Simulation summary

At the scalar-relativistic Hartree-Fock level, an isolated Rb⁰–Ru⁰ atom pair (lowest electronic state found, relative to the separate atoms) (remark: not checked against measurements) shows an interaction energy (1.3 Å apart) of 54.29 eV, an interaction energy (1.4 Å apart) of 36.35 eV, an interaction energy (1.5 Å apart) of 24.48 eV, an interaction energy (1.6 Å apart) of 16.71 eV, an interaction energy (1.8 Å apart) of 8.401 eV and an interaction energy (2 Å apart) of 4.743 eV. According to optB88-vdW//rev-vdW-DF2, an adlayer of SiCl on Ru(0001) (1.02 nm² cell) has a mean formation energy per adsorbate (1.0 per nm², against SiH4(g), HCl(g) and H2(g)) of -2.55 eV, a mean formation energy per adsorbate (3.9 per nm², against SiH4(g), HCl(g) and H2(g)) of -2.62 eV, a mean formation energy per adsorbate (5.9 per nm², against SiH4(g), HCl(g) and H2(g)) of -2.61 eV, a mean formation energy per adsorbate (7.9 per nm², against SiH4(g), HCl(g) and H2(g)) of -2.60 eV, a mean formation energy per adsorbate (8.8 per nm², against SiH4(g), HCl(g) and H2(g)) of -2.47 eV and a mean formation energy per adsorbate (9.8 per nm², against SiH4(g), HCl(g) and H2(g)) of -2.33 eV. At the PBEsol + Boltzmann transport with a constant mean free path level, tetragonal Ta$_2$Se$_8$I [I422] (r2SCAN structure) (remark: not checked against measurements; without dispersion, so weakly bound layers or chains may lie too far apart) shows a transverse orbital magnetoresistance Δρ/ρ (averaged over three axes, with field times mean free path at 100 T nm) of 6.3 %, a transverse orbital magnetoresistance Δρ/ρ (averaged over three axes, with field times mean free path at 1000 T nm) of 71 %, a longitudinal orbital magnetoresistance Δρ/ρ (averaged over three axes, with field times mean free path at 100 T nm) of 5.6 % and a longitudinal orbital magnetoresistance Δρ/ρ (averaged over three axes, with field times mean free path at 1000 T nm) of 69 %. At the PBEsol + Boltzmann transport with a constant mean free path level, orthorhombic Hf$_5$Rh$_2$In$_4$ [Pbam] (r2SCAN structure, axes c < a < b) (remark: not checked against measurements) shows a transverse orbital magnetoresistance Δρ/ρ (averaged over three axes, with field times mean free path at 100 T nm) of 4.8 %, a transverse orbital magnetoresistance Δρ/ρ (averaged over three axes, with field times mean free path at 1000 T nm) of 120 %, a longitudinal orbital magnetoresistance Δρ/ρ (averaged over three axes, with field times mean free path at 100 T nm) of 1.7 % and a longitudinal orbital magnetoresistance Δρ/ρ (averaged over three axes, with field times mean free path at 1000 T nm) of 22 %. According to r2SCAN on r2SCAN+rVV10 geometries, the reaction Si-H + NH3 → Si-NH2 + H2 of one molecule with one Si-H bond in hydrogenated a-SiCN containing 39 atom % H (Si$_{36}$N$_{22}$C$_{28}$H$_{54}$ supercell) (mean over 3 typical bonds) (remark: barely checked against measurements; the glass is a bond-switching model; probably about 0.2 eV too low, to judge by coupled cluster on molecules; at some sites it includes a lasting rearrangement of the glass) has a transition-state energy (relative to the free gas and the empty glass) of 1.96 eV. According to ωB97M-V/C-PCM//B3LYP-D4, the aqueous reaction H3PO4 + In(OH)2(OGa(OH)2(H2O))(H2O) → P(O)(OH)2(OGa(OH)2(H2O)) + In(OH)3(H2O) (undissociated molecules at 1 mol/L in pure water, no explicit solvent) (remark: checked against only a few measurements) has a Gibbs energy of reaction at 25 °C of 1.2 kJ/mol. According to r2SCAN-D4//ωB97X-D3(BJ), the gas-phase reaction HfCpCl3 + Si(NH2)3 → HfCpCl2 + SiCl(NH2)3 (second reactant: a molecular model of a K centre, which is a threefold Si with an unpaired electron; surface modeled: silicon nitride) (remark: not checked against measurements; another of the model's groups binds in the highest saddle, which may lie too low; a far lower saddle may exist; strong spin-orbit coupling is left out) has an activation enthalpy at 298 K (from separated reactants, doublet path) of 3.4 kJ/mol. At the PBEsol ΔSCF on r2SCAN+rVV10 geometries level, an N atom (in C2H6N; bonded to 2 C, and to 2 Cu of the surface) of the adsorbed product of the step SiMe3* → SiMe2* + Me* (earlier: SiMe3(NMe2) dissociates at its bond to NMe2) on bare Cu(111) (coverage 1.14 per nm²) (remark: its lab check passed, but had no case like this; the product may have lower forms) shows a core-level N 1s binding energy (from the Fermi level, calibrated to one measured line) of 397.91 eV. At the CCSD(T)//ωB97X-D3(BJ) level, gaseous AlH2(NHtBu) (name: (tert-butylamido)dihydridoaluminium) (remark: not checked against measurements) shows an adiabatic ionization energy of 8.45 eV. At the r2SCAN+rVV10 level, the reaction O-H* + HfCl4 → O-HfCl3* + HCl at a full inhibitor layer of bis(dimethylamino)dimethylsilane (bound by SiMe2(NMe2)2 + H* → SiC4H12N* + C2H7N; 2.0 per nm²) on amorphous TiO$_2$ surface with an OH density of 4.1 nm⁻² (1.46 nm² cell) (remark: not checked against measurements; one patch of a glass that a learned potential made; the separated products may be too high) shows a reaction energy (from the separated reactants to the separated products) of -0.15 eV. According to r2SCAN meta-GGA, a Ca$_\text{Si}$ center in 4H-SiC (on the quasi-cubic site of Si, net spin 1 μB at charge +1 and 2 μB at charge 0) (remark: the spin is unsure; may be a broken-symmetry spin state; such energies were too low in their lab check) has a vertical emission energy if radiative (electron capture at charge +1) of 2.16 eV, a vertical photoionization energy (electron release from charge 0) of 2.60 eV and a vertical photoionization energy (hole release from charge +1) of 0.44 eV. According to DFT (PBEsol), O on S's site next to a vacancy of S in 2H-MoS2 [P63/mmc] (2H polytype, at the measured lattice, charge 0, C3v symmetry) has a mean distance from O to 3 Mo neighbours (for the defect's O) of 2.039 Å.